{"formula": "amorphous ternary oxide containing gallium and zinc in a mole ratio of 2 to 1", "case": "Ga atom (bonded to 4 O; 3.64 Å from the defect) at interstitial H (charge -1; as a hydroxyl; nearest metals Ga at 2.2 Å, Ga at 2.2 Å, Zn at 2.4 Å, Ga at 2.9 Å and Ga at 3.1 Å)", "xc": "HSE06 on r²SCAN geometries", "remark": "such values missed their lab check; a learned potential made the glass; metals trap two of the electrons", "C_Q (e²qQ/h) of ⁷¹Ga [MHz]": 20.2}